Simulation summary

Formula	Space group	System	Functional	Remark	Result
B2 CoAl	-	Zr substituting for Al, substitution level 1/16	r²SCAN	-	cell parameter a 2.849 Å; average bond length at the dopant site (8 nearest neighbors) 2.521 Å; volumetric strain based on volume per atom 2.796 %
tetragonal Ca₈SnPbO₁₀	P4	-	HSE	doubtful: it includes the strain energy of another functional's geometry	excess enthalpy over a mechanical mixture of I4 Ca₄PbO₅ and I4 Ca₄SnO₅ 1.672 meV atom⁻¹
monoclinic Pd₆ZnIn₅ (010)	C2/m	film 6.8 angstroms in thickness	MACE-MPA-0 (machine-learned potential)	-	surface energy per unit area 0.6 J/m2
tetragonal Ta₅W₄Pt (101)	P4/mmm	film 12.7 angstroms in thickness	MACE-MPA-0 (machine-learned potential)	-	surface energy per unit area 3.2 J/m2
monoclinic Hf₂TiSe₄Te₂	Cm	-	r²SCAN+rVV10	doubtful: it includes the strain energy of another functional's geometry	formation energy from the elements -1.3 eV atom⁻¹
monoclinic Na₂HgF₄	C2/m	-	r²SCAN	-	V/N 15 Å^3/atom
triclinic Hf₂Zr₅TaN₈	P1	O substituting for N (site 8 of 8), substitution level 1/16	BEEF-vdW	doubtful: it includes the strain energy of another functional's geometry	substitution energy -1.8 eV
tetragonal In₈Sn (110)	I4/mmm	film 20.4 angstroms in thickness	GGA-PBEsol	-	work function Φ 4.1 eV